DFT results

compound	symmetry	case	functional	remark	result
Ag3Fr2Cl5	#12	-	HSE06	without LO-TO splitting	highest-frequency Γ mode without LO–TO splitting 213 cm-1
Mg5SSe4	I4/mmm	-	vdW-DF-C09	-	E_f -1.44 eV atom⁻¹
RuZnAs	#129	-	MACE-MPA-0 (machine-learned potential)	-	lowest Γ-point phonon frequency excluding acoustic modes (imaginary reported as negative) 90.14 cm-1
AlB4N5	R3m	at 20 GPa	r²SCANh	-	computed smallest direct gap 5.369 eV